{"formula": "methylated a-SiO2 representing SiOCH, with surface densities of 2.8 nm⁻² for Si-CH3 and 1.4 nm⁻² for OH", "case": "full inhibitor layer of hexamethyldisilazane (bound by SiMe3(NHSiMe3) + H* → SiC3H9* + SiC3H11N), 1.45 nm² supercell, coverage of 0.7 molecules/nm²", "xc": "r2SCAN+rVV10", "remark": "another form might fill its gaps; one patch of a glass that a learned potential made; the slab may have a lower form", "mean surface-adsorbate Si-O bond length [Å]": 1.66, "mean Bader charge of the largest adsorbed fragment of a molecule [e]": 0.87, "shift in the slab cell's dipole moment on inhibitor coverage, relative to the uninhibited surface (positive end towards vacuum counted as positive) [e Å]": 0.18}